Calculated properties

When HgF (I4/mmm) (at 1.5 GPa) is calculated with r2SCAN+D3(BJ), the lowest optical phonon at the zone centre (negative if imaginary) is 43.87 cm⁻¹.